Calculated properties

Calculations on a Mo substitutional on Si (12-fold site) in C49 TiSi2 (25% Mo doping) with DFT-LDA yield an electronic density of states near the Fermi level (within about 0.4 eV) of 0.499 states/eV per atom.